* Hf$_{6}$Rb$_{2}$N$_{9}$ (space group P$\bar{3}$1m, no. 162): r2SCAN net magnetic moment μ 0.00 μB/atom